Computed values

According to r2SCAN meta-GGA, TaHgBa2O6 (Fm-3m, #225) has a theoretical density of 8.33 g/cm^3, an energy relative to competing phases of 92 meV atom⁻¹, a cohesive energy of the solid of 5.41 eV per atom and a density of states at the Fermi level of 0.30 per eV per atom.